crystal & system & method & remark & ¹⁷O QCC (C_Q) [MHz] \\
\hline
amorphous InGaZnO$_4$ with a low mass density of 4.75 g cm⁻³ & O atom (bonded to 2 In, 1 Ga and 1 Zn; 2.52 Å from the defect) at an O vacancy holding two H (charge 0; as two H on metals; the missing O was bonded to 2 In and 1 Ga; nearest metals Ga at 1.7 Å, In at 2.0 Å, In at 2.4 Å, Ga at 3.3 Å and Zn at 3.8 Å) & LAK on r2SCAN geometries & such values missed their lab check; a learned potential made the glass & 4.03 \\